CpH adsorbed on Si-terminated tetragonal MoSi2(112)
functional: rev-vdW-DF2
zero-point energy change on adsorption: 0.06 eV
net Bader charge on the adsorbate: -1.06 e
work function change on adsorption (one adsorbate per 1.24 nm²): -0.37 eV
highest harmonic wavenumber of the adsorbate: 3108 cm-1

Al(CH3CH(CH2)CH3)3 adsorbed on Al-terminated RuAl(100)
functional: rev-vdW-DF2
zero-point energy change on adsorption: -0.02 eV
net Bader charge on the adsorbate: -0.51 e
work function change on adsorption (one adsorbate per 1.61 nm²): -0.15 eV
highest harmonic wavenumber of the adsorbate: 3017 cm-1

BH3 adsorbed on Mo(111)
functional: rev-vdW-DF2
zero-point energy change on adsorption: 0.04 eV
net Bader charge on the adsorbate: -0.83 e
work function change on adsorption (one adsorbate per 1.2 nm²): 0.04 eV
highest harmonic wavenumber of the adsorbate: 1781 cm-1

Si₂Cl₆ adsorbed on the (101̄2) facet of TaSi₂ with Si as the terminating layer
functional: rev-vdW-DF2
zero-point energy change on adsorption: 0.02 eV
net Bader charge on the adsorbate: -0.08 e
work function change on adsorption (one adsorbate per 1.53 nm²): -0.08 eV
highest harmonic wavenumber of the adsorbate: 581 cm-1

SiH3N(C(CH3)(NCH3))(CH3) adsorbed on Ni-terminated δ-Ni2Si(100) (axes b < a < c)
functional: rev-vdW-DF2
remark: some starts fell apart, so it may be short-lived
zero-point energy change on adsorption: 0 eV
net Bader charge on the adsorbate: 0.00 e
work function change on adsorption (one adsorbate per 1.05 nm²): -1.26 eV
highest harmonic wavenumber of the adsorbate: 3063 cm-1

CH₃CHCH₂ on Al/Sc-terminated Al₃Sc(111)
functional: rev-vdW-DF2
zero-point energy change on adsorption: 0 eV
net Bader charge on the adsorbate: -1.36 e
work function change on adsorption (one adsorbate per 1.16 nm²): -0.36 eV
highest harmonic wavenumber of the adsorbate: 2994 cm-1

H2O adsorbed on Al/Co-terminated CoAl(110)
functional: rev-vdW-DF2
zero-point energy change on adsorption: 0.07 eV
net Bader charge on the adsorbate: -0.09 e
work function change on adsorption (one adsorbate per 0.91 nm²): -0.65 eV
highest harmonic wavenumber of the adsorbate: 3601 cm-1

W(C₆H₆)₂ adsorbate on the silicon-terminated (112) face of tetragonal-phase WSi₂
functional: rev-vdW-DF2
zero-point energy change on adsorption: 0.08 eV
net Bader charge on the adsorbate: 0.48 e
work function change on adsorption (one adsorbate per 1.66 nm²): -1.66 eV
highest harmonic wavenumber of the adsorbate: 3107 cm-1

MoOI₄ adsorbed on the (110) facet of Mo₅Si₃ with Si as the terminating layer
functional: rev-vdW-DF2
remark: some starts fell apart, so it may be short-lived
zero-point energy change on adsorption: 0.03 eV
net Bader charge on the adsorbate: -1.50 e
work function change on adsorption (one adsorbate per 1.01 nm²): 0.39 eV
highest harmonic wavenumber of the adsorbate: 675 cm-1

AlCpCl2 adsorbed on Al-terminated θ-CuAl2(001)
functional: rev-vdW-DF2
zero-point energy change on adsorption: -0.02 eV
net Bader charge on the adsorbate: -1.34 e
work function change on adsorption (one adsorbate per 1.46 nm²): 0.09 eV
highest harmonic wavenumber of the adsorbate: 3148 cm-1

Al(C2H5)2Cp adsorbed on Al/Ni-terminated NiAl(110)
functional: rev-vdW-DF2
remark: some starts fell apart, so it may be short-lived
zero-point energy change on adsorption: -0.04 eV
net Bader charge on the adsorbate: -0.70 e
work function change on adsorption (one adsorbate per 1.64 nm²): -0.46 eV
highest harmonic wavenumber of the adsorbate: 3081 cm-1

Si-terminated IrSi(011) slab (axes b < a < c) carrying adsorbed SiH₂F₂
functional: rev-vdW-DF2
remark: some starts fell apart, so it may be short-lived
zero-point energy change on adsorption: 0.01 eV
net Bader charge on the adsorbate: -0.05 e
work function change on adsorption (one adsorbate per 1.57 nm²): 0.26 eV
highest harmonic wavenumber of the adsorbate: 2211 cm-1

CH₃NCH₂ on Hf/N-terminated HfN(100)
functional: rev-vdW-DF2
remark: the program warned about an electronic state
zero-point energy change on adsorption: -0.01 eV
net Bader charge on the adsorbate: -1.09 e
work function change on adsorption (one adsorbate per 1.03 nm²): 0.33 eV
highest harmonic wavenumber of the adsorbate: 2941 cm-1

Al(C₂H₅)Cl₂ on Al/Ir-terminated IrAl(110)
functional: rev-vdW-DF2
zero-point energy change on adsorption: 0.01 eV
net Bader charge on the adsorbate: -0.01 e
work function change on adsorption (one adsorbate per 1.02 nm²): -0.02 eV
highest harmonic wavenumber of the adsorbate: 2980 cm-1

SiCl₃I adsorbed on the (101̄2) facet of NbSi₂ with Si as the terminating layer
functional: rev-vdW-DF2
zero-point energy change on adsorption: 0.01 eV
net Bader charge on the adsorbate: -0.08 e
work function change on adsorption (one adsorbate per 1.53 nm²): -0.28 eV
highest harmonic wavenumber of the adsorbate: 572 cm-1

CoCp2 adsorbed on Co/Si-terminated CoSi(100)
functional: rev-vdW-DF2
zero-point energy change on adsorption: 0.08 eV
net Bader charge on the adsorbate: 0.26 e
work function change on adsorption (one adsorbate per 1.56 nm²): -1.31 eV
highest harmonic wavenumber of the adsorbate: 3157 cm-1

HF on Cu(111)
functional: rev-vdW-DF2
zero-point energy change on adsorption: 0.01 eV
net Bader charge on the adsorbate: -0.08 e
work function change on adsorption (one adsorbate per 0.9 nm²): 0.70 eV
highest harmonic wavenumber of the adsorbate: 3587 cm-1

Al/Rh-terminated RhAl(110) surface with adsorbed Al(CH₃CH(CH₂)CH₃)2F
functional: rev-vdW-DF2
zero-point energy change on adsorption: -0.08 eV
net Bader charge on the adsorbate: -0.19 e
work function change on adsorption (one adsorbate per 1.77 nm²): -0.23 eV
highest harmonic wavenumber of the adsorbate: 3026 cm-1

SiF(CH3)3 adsorbed on Ru(0001)
functional: rev-vdW-DF2
zero-point energy change on adsorption: 0 eV
net Bader charge on the adsorbate: -0.05 e
work function change on adsorption (one adsorbate per 1.02 nm²): -0.97 eV
highest harmonic wavenumber of the adsorbate: 3023 cm-1

AlHCl₂ adsorbed on the (110) facet of Al₃Ta with Al as the terminating layer
functional: rev-vdW-DF2
zero-point energy change on adsorption: 0.03 eV
net Bader charge on the adsorbate: -0.97 e
work function change on adsorption (one adsorbate per 1.4 nm²): 0.33 eV
highest harmonic wavenumber of the adsorbate: 1271 cm-1

Al(CH3)2F adsorbed on Rh(111)
functional: rev-vdW-DF2
remark: some starts fell apart, so it may be short-lived
zero-point energy change on adsorption: 0.01 eV
net Bader charge on the adsorbate: 0.73 e
work function change on adsorption (one adsorbate per 1.01 nm²): -0.14 eV
highest harmonic wavenumber of the adsorbate: 3005 cm-1

CH₃N(CH₃)CH₂C(CH₃)O adsorbed on the (111) facet of NiSi₂ with Si as the terminating layer
functional: rev-vdW-DF2
zero-point energy change on adsorption: 0.09 eV
net Bader charge on the adsorbate: -1.33 e
work function change on adsorption (one adsorbate per 1.15 nm²): -1.08 eV
highest harmonic wavenumber of the adsorbate: 3094 cm-1

NiCp2 adsorbed on Ni/Si-terminated NiSi(111)
functional: rev-vdW-DF2
zero-point energy change on adsorption: 0.05 eV
net Bader charge on the adsorbate: -0.96 e
work function change on adsorption (one adsorbate per 1.54 nm²): -0.48 eV
highest harmonic wavenumber of the adsorbate: 3158 cm-1

Ti(CH3)2Cp2 adsorbed on Si-terminated C49-TiSi2(021) (axes a < c < b)
functional: rev-vdW-DF2
zero-point energy change on adsorption: 0.03 eV
net Bader charge on the adsorbate: -0.31 e
work function change on adsorption (one adsorbate per 1.9 nm²): -1.10 eV
highest harmonic wavenumber of the adsorbate: 3166 cm-1